First-principles data

Task: estimate the ωB97M-V/C-PCM//B3LYP-D4 with no outer waters result for ligand substitution in aqueous medium according to [Cu(H2O)4]⁺ + C5H7O2⁻ → [Cu(C5H7O2)(H2O)] + 3 H2O (ligand, in any protonation state: acetylacetonate) (remark: the same calculation in ωB97M-V/SMD missed its lab check).
Answer: log10 of the stability constant at 25 °C 12.9

Task: estimate the ωB97M-V/SMD//B3LYP-D4 with 12 explicit outer waters result for the binding of the CN⁻ anion to [Fe(CN)(H2O)5]²⁺ yielding [Fe(CN)2(H2O)4]⁺ + H2O in water (ligand, in any protonation state: cyanide) (remark: this method missed its lab check; the method's mean absolute error on like measurements is 1.8 log units; a structure keeps a stray imaginary mode).
Answer: log10 of the stability constant at 25 °C 3.9 and standard reaction free energy ΔG° at 25 °C -22.4 kJ mol⁻¹

Q: What does PBE0-D3(BJ)/SMD//B3LYP-D4 with no outer waters give for the reaction [In(H2O)6]³⁺ + C5H10NO2S⁻ ⇌ [In(C5H10NO2S)(H2O)4]²⁺ + 2 H2O in aqueous solution (ligand, in any protonation state: L-methioninate) (remark: the same calculation in ωB97M-V/SMD missed its lab check; the method's mean absolute error on like measurements is 8.8 log units)?
A: The log10 of the stability constant at 25 °C is 19.7.

Q: What does ωB97M-V/SMD//B3LYP-D4 with 12 explicit outer waters plus a DLPNO-CCSD(T) correction found without them give for the aqueous equilibrium [Cd(H2O)7]²⁺ + CH2N5⁻ ⇌ [Cd(CH2N5)(H2O)5]⁺ + 2 H2O (ligand, in any protonation state: 5-aminotetrazolate) (remark: the same calculation in ωB97M-V/SMD missed its lab check; the method's mean absolute error on like measurements is 2.3 log units)?
A: The log10 of the stability constant at 25 °C is 6.0.

Task: estimate the r2SCAN-D4/SMD//B3LYP-D4 with no outer waters result for the aqueous equilibrium [TiF(H2O)5]²⁺ + F⁻ ⇌ [TiF2(H2O)4]⁺ + H2O (remark: the same calculation in ωB97M-V/SMD missed its lab check; the method's mean absolute error on like measurements is 8.8 log units).
Answer: log10 of the stability constant at 25 °C 23.7

Task: estimate the r2SCAN-D4/SMD//B3LYP-D4 with 12 explicit outer waters result for the binding of the C2H4NO2⁻ anion to [Mn(H2O)6]²⁺ yielding [Mn(C2H4NO2)(H2O)4]⁺ + 2 H2O in water (ligand, in any protonation state: glycinate) (remark: the same calculation in ωB97M-V/SMD missed its lab check; the method's mean absolute error on like measurements is 1.9 log units).
Answer: log10 of the stability constant at 25 °C 4.9

Q: What does ωB97M-V/SMD//B3LYP-D4 with no outer waters give for the aqueous equilibrium [LaF5]²⁻ + F⁻ ⇌ [LaF6]³⁻ (remark: this method missed its lab check; the method's mean absolute error on like measurements is 8.1 log units)?
A: The log10 of the stability constant at 25 °C is 5.1 and the standard reaction free energy ΔG° at 25 °C is -29.4 kJ mol⁻¹.

Q: What does LC-ωPBE-D3(BJ)/SMD//B3LYP-D4 with no outer waters give for S2O3²⁻ coordination to aqueous [Ag(H2O)5]⁺ forming [Ag(S2O3)(H2O)]⁻ with loss of 4 H2O (ligand, in any protonation state: thiosulfate) (remark: the same calculation in ωB97M-V/SMD missed its lab check; the method's mean absolute error on like measurements is 8.8 log units; a structure keeps a stray imaginary mode)?
A: The log10 of the stability constant at 25 °C is 18.5.

Task: estimate the ωB97M-V/SMD//B3LYP-D4 with no outer waters result for the reaction [Fe(NH3)4(H2O)2]³⁺ + NH3 ⇌ [Fe(NH3)5(H2O)]³⁺ + H2O in aqueous solution (remark: this method missed its lab check; the method's mean absolute error on like measurements is 8.1 log units).
Answer: log10 of the stability constant at 25 °C 4.7 and standard reaction free energy ΔG° at 25 °C -26.8 kJ mol⁻¹

Q: What does ωB97M-V/SMD//B3LYP-D4 with no outer waters give for the complexation equilibrium [Sn(H2O)5]²⁺ + SO4²⁻ ⇌ [Sn(SO4)(H2O)3] + 2 H2O in water (ligand, in any protonation state: sulfate) (remark: this method missed its lab check; the method's mean absolute error on like measurements is 8.1 log units)?
A: The log10 of the stability constant at 25 °C is 14.4 and the standard reaction free energy ΔG° at 25 °C is -82.5 kJ mol⁻¹.

Task: estimate the r2SCAN-D4/SMD//B3LYP-D4 with no outer waters result for the reaction [Bi(H2O)8]³⁺ + C6H4O2²⁻ ⇌ [Bi(C6H4O2)(H2O)3]⁺ + 5 H2O in aqueous solution (ligand, in any protonation state: catecholate) (remark: the same calculation in ωB97M-V/SMD missed its lab check; the method's mean absolute error on like measurements is 8.8 log units).
Answer: log10 of the stability constant at 25 °C 40.8

Task: estimate the LC-ωPBE-D3(BJ)/SMD//B3LYP-D4 with no outer waters result for the reaction [Al(H2O)6]³⁺ + C3H6NO3⁻ ⇌ [Al(C3H6NO3)(H2O)4]²⁺ + 2 H2O in aqueous solution (ligand, in any protonation state: L-serinate) (remark: the same calculation in ωB97M-V/SMD missed its lab check; the method's mean absolute error on like measurements is 8.8 log units).
Answer: log10 of the stability constant at 25 °C 21.1